First-principles data

* TiGa3 (No. 221), (1 1 1) surface plane, 4.5 Å thick film: r²SCAN+SOC (remark: doubtful: it includes the strain energy of another functional's geometry) surface formation energy 0.94 J/m2
* TiSiC2 (P63mc), (11-20) surface, 4.9 Å film: PBE surface formation energy 2.08 J/m2
* FeSi-type osmium monosilicide, (0 0 1) surface plane, 9.5 Å thick film: revPBE (remark: doubtful: it includes the strain energy of another functional's geometry) surface formation energy 2.67 J/m2
* TiRu2Cu (No. 123), (1 1 0) surface plane, 4.3 Å thick film: SevenNet-l3i5 (machine-learned potential) surface formation energy 1.99 J/m2